According to CCSD(T)//PBE0-D3(BJ), the gas-phase reaction YI2 → YI + I (remark: not checked against measurements) has a bond dissociation enthalpy, ΔH_298 of 333.2 kJ/mol.

According to PBE0-D3(BJ), the gas-phase reaction AuMe(thf) → AuMe + THF (thf: tetrahydrofuran) (remark: this method missed its lab check) has a bond dissociation enthalpy, ΔH_298 of 79.8 kJ/mol and a reaction entropy at 298 K and 1 bar of 146 J/(mol K).

At the r²SCAN-D4//PBE0-D3(BJ) level, the gas-phase reaction SiF3Cl → SiF2Cl + F shows a bond dissociation enthalpy, ΔH_298 of 652.5 kJ/mol.

At the ωB97M(2)//PBE0-D3(BJ) level, the gas-phase reaction PCl2(OH) → PCl2 + OH (remark: not checked against measurements) shows a bond dissociation enthalpy, ΔH_298 of 410.7 kJ/mol.

At the ωB97M-V//PBE0-D3(BJ) level, the gas-phase reaction SnMeCl3 → SnMeCl2 + Cl shows a bond dissociation enthalpy, ΔH_298 of 370.7 kJ/mol, a ΔGr at 298 K and 1 bar of 327 kJ/mol, a ΔGr at 500 K and 1 bar of 297 kJ/mol and a ΔGr at 700 K and 1 bar of 267 kJ/mol.

At the CCSD(T)//PBE0-D3(BJ) level, the gas-phase reaction AsH2(nPr) → AsH2 + nPr shows a bond dissociation enthalpy, ΔH_298 of 257.6 kJ/mol.

According to PBE0-D3(BJ), the gas-phase reaction BeCl2 → BeCl + Cl (remark: not checked against measurements) has a bond dissociation enthalpy, ΔH_298 of 528.5 kJ/mol and a reaction entropy at 298 K and 1 bar of 132 J/(mol K).

According to ωB97M(2)//PBE0-D3(BJ), the gas-phase reaction Y(acnac)3 → Y(acnac)2 + acnac (acnac: 4-methylamino-3-penten-2-onato) (remark: not checked against measurements; the functionals disagree widely) has a bond dissociation enthalpy, ΔH_298 of 514.6 kJ/mol.

At the ωB97M-V//PBE0-D3(BJ) level, the gas-phase reaction Ti(OMe)4(py) → Ti(OMe)4 + pyridine (py: pyridine) (remark: not checked against measurements) shows a bond dissociation enthalpy, ΔH_298 of 52.3 kJ/mol, a ΔGr at 298 K and 1 bar of 0.0 kJ/mol, a ΔGr at 500 K and 1 bar of -35 kJ/mol and a ΔGr at 700 K and 1 bar of -69 kJ/mol.

According to ωB97M-V//PBE0-D3(BJ), the gas-phase reaction Ti(NH2)4 → Ti(NH2)3 + NH2 (remark: not checked against measurements) has a bond dissociation enthalpy, ΔH_298 of 345.2 kJ/mol, a ΔGr at 298 K and 1 bar of 297 kJ/mol, a ΔGr at 500 K and 1 bar of 264 kJ/mol and a ΔGr at 700 K and 1 bar of 232 kJ/mol.

At the ωB97M-V//PBE0-D3(BJ) level, the gas-phase reaction V(iPr)Cl3 → VCl3 + iPr (remark: unsure, as CCSD(T) disagrees) shows a bond dissociation enthalpy, ΔH_298 of 150.4 kJ/mol, a ΔGr at 298 K and 1 bar of 95 kJ/mol, a ΔGr at 500 K and 1 bar of 57 kJ/mol and a ΔGr at 700 K and 1 bar of 20 kJ/mol.

At the r²SCAN-D4//PBE0-D3(BJ) level, the gas-phase reaction ZnHF → ZnH + F shows a bond dissociation enthalpy, ΔH_298 of 532.2 kJ/mol.

According to r²SCAN-D4//PBE0-D3(BJ), the gas-phase reaction Si(NMe2)3(SH) → Si(NMe2)3 + SH (remark: not checked against measurements) has a bond dissociation enthalpy, ΔH_298 of 378.6 kJ/mol.

At the ωB97M-V//PBE0-D3(BJ) level, the gas-phase reaction SbCl3(C2H4) → SbCl3 + C2H4 (remark: not checked against measurements; a ligand is only loosely held) shows a bond dissociation enthalpy, ΔH_298 of 14.6 kJ/mol, a ΔGr at 298 K and 1 bar of -19 kJ/mol, a ΔGr at 500 K and 1 bar of -45 kJ/mol and a ΔGr at 700 K and 1 bar of -71 kJ/mol.

According to CCSD(T)//PBE0-D3(BJ), the gas-phase reaction Re(CF3)(CO)5 → Re(CO)5 + CF3 has a bond dissociation enthalpy, ΔH_298 of 293.4 kJ/mol.

According to ωB97M(2)//PBE0-D3(BJ), the gas-phase reaction TiCl(OH)3 → TiCl(OH)2 + OH (remark: not checked against measurements) has a bond dissociation enthalpy, ΔH_298 of 434.6 kJ/mol.

At the ωB97M(2)//PBE0-D3(BJ) level, the gas-phase reaction MgHCl → MgCl + H (remark: not checked against measurements) shows a bond dissociation enthalpy, ΔH_298 of 281.2 kJ/mol.

According to PBE0-D3(BJ), the gas-phase reaction ZnCl(OEt) → Zn(OEt) + Cl has a bond dissociation enthalpy, ΔH_298 of 431.0 kJ/mol and a reaction entropy at 298 K and 1 bar of 131 J/(mol K).

According to PBE0-D3(BJ), the gas-phase reaction InCl3(NH2Me) → InCl3 + MeNH2 (remark: this method missed its lab check) has a bond dissociation enthalpy, ΔH_298 of 133.4 kJ/mol and a reaction entropy at 298 K and 1 bar of 148 J/(mol K).

At the r²SCAN-D4//PBE0-D3(BJ) level, the gas-phase reaction Hf(SiMe3)(NMe2)3 → Hf(NMe2)3 + SiMe3 (remark: not checked against measurements) shows a bond dissociation enthalpy, ΔH_298 of 260.5 kJ/mol.

According to r²SCAN-D4//PBE0-D3(BJ), the gas-phase reaction ZrEtCl3 → ZrCl3 + Et (remark: not checked against measurements) has a bond dissociation enthalpy, ΔH_298 of 257.8 kJ/mol.

At the CCSD(T)//PBE0-D3(BJ) level, the gas-phase reaction ZnMeCl → ZnMe + Cl shows a bond dissociation enthalpy, ΔH_298 of 460.3 kJ/mol.

At the ωB97M-V//PBE0-D3(BJ) level, the gas-phase reaction SiH3(SMe) → SiH3 + SMe (remark: not checked against measurements) shows a bond dissociation enthalpy, ΔH_298 of 353.1 kJ/mol, a ΔGr at 298 K and 1 bar of 308 kJ/mol, a ΔGr at 500 K and 1 bar of 277 kJ/mol and a ΔGr at 700 K and 1 bar of 246 kJ/mol.

According to ωB97M(2)//PBE0-D3(BJ), the gas-phase reaction Li(NEtMe) → Li + NEtMe (remark: not checked against measurements) has a bond dissociation enthalpy, ΔH_298 of 242.9 kJ/mol.